HSE06 predicts that Sc at the Zr position complexed with an O vacancy defect (Sc_{Zr}–Vac_{O}) in monoclinic ZrO2 (charge 0, spin 1/2, on the O site with 3 Zr at a mean 2.09 Å, about C1 symmetry, nucleus: Zr with 6 O at 2.04 to 2.26 Å, with the most spin) (remark: hardly checked against measurements for such a metal; much of the isotropic part may be the PAW potential's error; the isotropic part is numerically unsure by about 3 MHz; the orbital term is left out, and may be large; the isotropic part lacks core polarization) has a zirconium-91 principal hyperfine coupling (smallest in magnitude) of -64.6 MHz, an intermediate-magnitude principal value of the ⁹¹Zr hyperfine tensor of -75.2 MHz and a ⁹¹Zr principal hyperfine coupling constant of largest magnitude of -115 MHz.